DFT results

HSE predicts that Ir_C in diamond (carbon) (charge 0, spin 1/2, about C3v symmetry, nucleus: C with 3 C at 1.49 to 1.52 Å and 1 Ir at 1.84 Å, 1.84 Å from the atom with the most spin, mean of 3 alike) has a carbon-13 contact hyperfine coupling of -1.06 MHz, an axial component b of the carbon-13 hyperfine tensor (A∥ = a + 2b) of 3.17 MHz, a spin density integrated over the atom's Voronoi cell of 0.036 electrons and a p-orbital spin population in the atom's PAW sphere of 0.011 electrons.
DD-PBE0 on HSE06 geometries predicts that the (C_O–N_O) defect complex in HfO2 (hafnium(IV) oxide) in Pca21, No. 29 (charge 0, spin 1/2, on the O site with 4 Hf at a mean 2.18 Å and the O site with 4 Hf at a mean 2.18 Å, about C1 symmetry, nucleus: C with 1 N at 1.45 Å and 4 Hf at 2.18 to 2.57 Å, part of the defect and with the most spin) (remark: the electron may be partly the host's own) has a carbon-13 contact hyperfine coupling of 41.1 MHz, an axial component b of the carbon-13 hyperfine tensor (A∥ = a + 2b) of 51.0 MHz and a spin density integrated over the atom's Voronoi cell of 0.542 electrons.